Task: estimate the AM05 result for a (110)-oriented surface of tetragonal intermetallic Mg2Y3In (P4/mmm) (10.6 Å film).
Answer: work function 3.06 eV

Q: What does AM05 give for neutral cadmium on the antimony site in tetragonal NaCdSb (sodium cadmium antimonide) (P4/nmm) (24-atom cell, from the pure elements) (remark: doubtful)?
A: The formation energy is 1.16 eV.

Q: What does r2SCAN meta-GGA give for a (001)-oriented surface of orthorhombic NbNiSi (niobium nickel silicide) (Pnma) (10.5 Å film)?
A: The surface energy is 2.87 J/m2.

Q: What does DFT (PBEsol) give for neutral molybdenum on the tantalum site (next to 8 Ta) in triclinic intermetallic Ta7Mo (P-1) (32-atom cell)?
A: The density of states within about 0.4 eV of the Fermi level is 1.165 states/eV per atom.

Q: What does r2SCAN+D3(BJ)+SOC give for a neutral vacant strontium site (17-fold site) in orthorhombic intermetallic Sr3Mg9Zn2 (Immm) (42-atom cell)?
A: The density of states within about 0.4 eV of the Fermi level is 0.509 states/eV per atom.

Task: estimate the DFT-LDA result for a (110)-oriented surface of tetragonal intermetallic Zr2TaRh (P4/mmm) (4.6 Å film).
Answer: density of states within about 0.2 eV of the Fermi level 1.114 states/eV per atom

Q: What does DFT (PBEsol) give for monoclinic V2Ti2Si2C (Cm)?
A: The density of states within about 0.4 eV of the Fermi level is 0.668 states/eV per atom.

Q: What does MEAM (force field) give for MoPt8 (I4/mmm)?
A: The shear modulus (Hill average) is 67.89 GPa, the Young's modulus (Hill average) is 188.8 GPa, the elastic constant C11 is 411.1 GPa, the elastic constant C12 is 211.7 GPa, the elastic constant C13 is 248.7 GPa and the elastic constant C33 is 345.5 GPa.

Q: What does DFT (PBEsol) give for the (010) surface of NiAsS (Pca21) (16.8 Å film)?
A: The surface energy is 0.81 J/m2.

Task: estimate the MS-PBEl result for orthorhombic intermetallic Pt5Pd4 (Immm).
Answer: density of states within about 0.2 eV of the Fermi level 1.876 states/eV per atom

Q: What does HSE06 hybrid DFT give for monoclinic In2MnZr2S6 (indium manganese zirconium sulfide) (C2/m) (remark: not the ground state)?
A: The computed widest gap near the Fermi level is 1.115 eV, the computed gap between filled and empty levels is 1.115 eV and the largest spin moment on one atom is 4.548 μB.

Q: What does DFT (PBEsol) give for a (100)-oriented surface of tetragonal Hf4VN4 (hafnium vanadium nitride) (I4/m) (3.4 Å film)?
A: The magnetic moment is 0.29 μB/atom.